{"compound": "the reaction SiHI* → SiI* + H* on Si-terminated tetragonal MoSi2(112)", "method": "harmonic transition-state theory on r2SCAN+rVV10//rev-vdW-DF2", "remark": "the same calculation in rev-vdW-DF2 missed its lab check on barriers; the surface itself rearranges", "decadic logarithm of the forward rate coefficient in s⁻¹ at 200 °C": 6.5, "decadic logarithm of the forward rate coefficient in s⁻¹ at 300 °C": 7.6, "decadic logarithm of the forward rate coefficient in s⁻¹ at 400 °C": 8.4, "common logarithm of the rate constant of the back reaction in s⁻¹ per site, at 300 °C and unit coverages": 5.6}
{"compound": "(2×1)-reconstructed Si(100) surface with each dimer capped by one OH and one H and all OH on the same side of the row", "system": "band of the bend of OH bonded to Si (one mode per cell) at the reacting site before the step O-H* + SiMe3(NMe2) → O-SiMe3* + HNMe2, 1.2 nm² cell", "method": "PBEsol", "remark": "not checked against measurements", "integrated IR absorption intensity per cell, polarised along the surface normal [km/mol]": 13}
{"compound": "amorphous Al₂O₃ film surface with an areal OH density of 7.2/nm²", "system": "reaction O-H* + Ru(EtCp)(dmpd) → O-Ru(dmpd)* + EtCpH (Ru(EtCp)(dmpd) = (2,4-dimethylpentadienyl)(ethylcyclopentadienyl)ruthenium), 1.11 nm² cell, gas at 10 Pa", "method": "transition-state theory on ωB97M-V//r2SCAN+rVV10", "remark": "r2SCAN+rVV10 missed its lab check on sticking probabilities; crowded by its periodic images; one patch of a glass that a learned potential made; the slab has a lower form; with estimated vibrations", "log10 k_fwd (k_fwd in s⁻¹, adsorbed reactant) at 250 °C": -9.6}
{"compound": "an α-In2Se3-type monolayer of In2S3", "system": "at -2% biaxial strain, relaxed from a polar start, fourfold metal below and sixfold above", "method": "HSE06 on r2SCAN+rVV10 geometries", "remark": "not checked against measurements; another form is lower than the polar one", "VBM vs. upper vacuum level (at 0.17 of Γ→M) [eV]": -7.634, "Γ-point CB edge position vs. top vacuum level [eV]": -5.510}
{"compound": "β-Si₃N₄(0001) with mixed OH/NH termination (6.0 and 6.0 groups per nm², respectively)", "system": "reaction O-[C3H9Si]* + MoCl5 → O-MoCl4* + [C3H9Si]Cl at a full inhibitor layer of (dimethylamino)trimethylsilane (bound by SiMe3(NMe2) + H* → SiC3H9* + C2H7N; 2.0 per nm²), less one molecule per cell,, 1.50 nm² cell, gas at 10 Pa", "method": "transition-state theory on optB88-vdW//r2SCAN+rVV10", "remark": "not checked against measurements; an unconfirmed saddle; the slab has a lower form; with estimated vibrations", "log10 k_fwd (k_fwd in s⁻¹, adsorbed reactant) at 400 °C": -10.5}
{"compound": "a-In-Ga-O (In:Ga = 1:2) containing an H_i defect", "system": "mean over sites", "method": "r2SCAN", "remark": "a learned potential made the glass; not checked against measurements; the RPA puts such levels lower in energy", "E_CBM − ε(+1/-1) (hydride only for q = -1) [eV]": -0.90}
{"compound": "gas-phase dissociative electron attachment e⁻ + 4-CF3C6H4NH2 → C6H6N⁻ (SMILES Nc1cc[c]cc1) + CF3", "system": "parent molecule: 4-(trifluoromethyl)aniline", "method": "ωB97M-V//ωB97X-D3(BJ)", "remark": "not checked against measurements", "thermodynamic threshold energy at 0 K [eV]": 3.92}
{"compound": "reaction 3/4 Mo3Si(s) + MoI4(g) → 1/4 Mo5Si3(s) + 2 MoI2(s)", "method": "RPBE//rev-vdW-DF2", "remark": "this method missed its lab check, putting depositions too far uphill", "ZPE-uncorrected reaction energy (electronic energies only) [eV]": -0.89, "reaction free energy at 200 °C with each gas at 1 bar [eV]": 0.30, "reaction free energy at 300 °C with each gas at 1 bar [eV]": 0.53, "reaction free energy at 400 °C with each gas at 1 bar [eV]": 0.76}